Calculated properties

- InGaPAs in No. 8: GW (G0W0@PBE) computed band gap 0.7 eV
- CdTiO2Se in No. 123: PBEsol computed band gap 0.0 eV